DFT results

r²SCAN predicts that polar orthorhombic (Pca21) Hf0.5Zr0.5O2 with Ti on 6.25% of the cation sites ((001) film at +2% biaxial strain, one quasi-random Hf15Zr15Ti2O64 cell) (remark: not checked against measurements) has a mean static dielectric constant at fixed strain of 29.1, an ε$_{zz}$^S (static, z along the film normal) of 30.6, a mean optical dielectric constant of 4.94, an ε$_{11}$^S (static, a = long axis) of 22.2, a constant-strain static dielectric constant, b-axis component of 34.6 and a polar-axis (c) static dielectric constant, strain-clamped of 30.6. GGA-PBEsol predicts that rutile TiO$_{2}$ with 1 Mg_Ti and 1 V_O per 8-f.u. cell (lowest arrangement found, (110) film clamped to the lattice of SnO2, space group P1, the ideal rutile cell's axes a ≤ b, single domain at 0 K and fixed strain) (remark: the same calculation in r2SCAN+rVV10 missed its lab check; for one orientation of the dopants; the cell is polar, so this may be a frozen ferroelectric's response; undoped rutile TiO2 comes out much too soft) has an average static dielectric constant of 37.9, an out-of-plane static dielectric constant of 33.1, a static κ along the a axis of 39.6, a static κ along the b axis of 46.5 and a static dielectric tensor component ε$_{cc}$ of 27.7. GGA-PBEsol gives Er-doped monoclinic ZrO$_{2}$ (P21/c) with Er on 12.5% of cation sites and charge-compensating vacancies on 3.12% of O sites (stress-free, one quasi-random Zr28Er4O62 cell) a mean static dielectric constant at fixed strain of 20.1, an ε$_{min}$^S (static, smallest principal value) of 17.3, an intermediate principal clamped static permittivity ε^S of 20.6 and a maximum principal value of the clamped static dielectric tensor (constant strain) of 22.4. r²SCAN predicts that polar orthorhombic ZrO$_{2}$ (space group Pca2_1) with 12.5% of the cations replaced by La and 12.5% by Ta (stress-free, one quasi-random Zr24La4Ta4O64 cell) (remark: the polar phase is strongly distorted) has a mean static dielectric constant at fixed strain of 38.1, an ε$_{11}$^S (static, a = long axis) of 23.6, a constant-strain static dielectric constant, b-axis component of 39.6 and a polar-axis (c) static dielectric constant, strain-clamped of 51.0. r2SCAN+rVV10 predicts that Y/Ta co-doped tetragonal ZrO$_{2}$ (P42/nmc) with 6.25% Y and 6.25% Ta on the cation sites (clamped to the polar phase's (001) plane at -2% biaxial strain, in its own lowest orientation, one quasi-random Zr28Y2Ta2O64 cell) (remark: this method missed its lab check) has a mean static dielectric constant at fixed strain of 45.1, a through-thickness static dielectric constant κ at constant strain, for a film with its fourfold axis along the normal of 21.1, an ε$_{min}$^S (static, smallest principal value) of 21.0, an intermediate principal clamped static permittivity ε^S of 53.2 and a maximum principal value of the clamped static dielectric tensor (constant strain) of 61.2. r2SCAN+rVV10 predicts that monoclinic (P21/c) Hf0.5Zr0.5O2 with uncompensated vacancies on 1.56% of the O sites (clamped to the polar phase's (001) plane at -2% biaxial strain, in its own lowest orientation, one quasi-random Hf16Zr16O63 cell) (remark: not checked against measurements) has a mean static dielectric constant at fixed strain of 17.7, a static permittivity normal to the film at fixed strain, with its long axis along the film's normal and its twofold axis in the film's plane of 15.1, a mean optical dielectric constant of 4.94, an ε$_{min}$^S (static, smallest principal value) of 14.7, an intermediate principal clamped static permittivity ε^S of 18.6 and a maximum principal value of the clamped static dielectric tensor (constant strain) of 19.8. HSE06 predicts that Fe-doped tetragonal (P42/nmc) HfO$_{2}$ with Fe on 18.8% of cation sites and compensating vacancies on 4.69% of O sites (stress-free, one quasi-random Hf26Fe6O61 cell) (remark: the same calculation in r2SCAN+rVV10 missed its lab check; the tetragonal cell is distorted, and is tetragonal only on average) has a mean static dielectric constant at fixed strain of 27.8, an ε$_{min}$^S (static, smallest principal value) of 21.1, an intermediate principal clamped static permittivity ε^S of 25.5 and a maximum principal value of the clamped static dielectric tensor (constant strain) of 36.8. LDA gives polar orthorhombic HfO$_{2}$ (space group Pca2_1) with 6.25% of the cations replaced by Gd and 6.25% by Nb (stress-free, one quasi-random Hf28Gd2Nb2O64 cell) a mean static dielectric constant at fixed strain of 22.4, an ε$_{11}$^S (static, a = long axis) of 20.0, a constant-strain static dielectric constant, b-axis component of 25.0 and a polar-axis (c) static dielectric constant, strain-clamped of 22.2. LDA predicts that HfO$_{2}$:Sn (Pca2₁, Sn on 6.25% of cation sites) ((001) film at -2% biaxial strain, one quasi-random Hf30Sn2O64 cell) (remark: not checked against measurements) has a mean static dielectric constant at fixed strain of 19.6, an ε$_{zz}$^S (static, z along the film normal) of 20.3, a mean optical dielectric constant of 5.17, an ε$_{11}$^S (static, a = long axis) of 17.6, a constant-strain static dielectric constant, b-axis component of 21.0 and a polar-axis (c) static dielectric constant, strain-clamped of 20.3. r2SCAN+rVV10 predicts that monoclinic (P21/c) ZrO2 with Ce on 12.5% of the cation sites, with the dopants filling adjacent cation planes in turn, normal to the polar phase's c axis (stress-free, Zr28Ce4O64 cell) has a mean static dielectric constant at fixed strain of 21.6, an ε$_{min}$^S (static, smallest principal value) of 18.0, an intermediate principal clamped static permittivity ε^S of 22.5 and a maximum principal value of the clamped static dielectric tensor (constant strain) of 24.2. r²SCAN gives Hf$_{0.5}$Zr$_{0.5}$O$_{2}$:Ge (Pca2₁, Ge on 6.25% of cation sites) ((001) film at -2% biaxial strain, one quasi-random Hf15Zr15Ge2O64 cell) (remark: not checked against measurements) a mean static dielectric constant at fixed strain of 22.8, an ε$_{zz}$^S (static, z along the film normal) of 26.0, a mean optical dielectric constant of 4.84, an ε$_{11}$^S (static, a = long axis) of 18.8, a constant-strain static dielectric constant, b-axis component of 23.6 and a polar-axis (c) static dielectric constant, strain-clamped of 26.0. HSE06 gives polar orthorhombic Hf$_{0.5}$Zr$_{0.5}$O$_{2}$ (space group 29) with cation-site Er at 12.5% and compensating O vacancies on 3.12% of the O sublattice (stress-free, one quasi-random Hf14Zr14Er4O62 cell) a mean static dielectric constant at fixed strain of 24.0, an ε$_{11}$^S (static, a = long axis) of 20.1, a constant-strain static dielectric constant, b-axis component of 23.8 and a polar-axis (c) static dielectric constant, strain-clamped of 28.1.